Simulation summary

| Crystal | Space group | Case | Functional | Remark | Result |
|---|---|---|---|---|---|
| Sr4ZnO5 | I4/mmm, #139 | - | MACE-MPA-0 (machine-learned potential) | - | bulk modulus 82 GPa |
| HfTeSe | C2/m, #12 | -0.75% biaxial strain in the (100) plane | rVV10 | without LO-TO splitting | highest Γ-point phonon frequency 196 cm^-1 |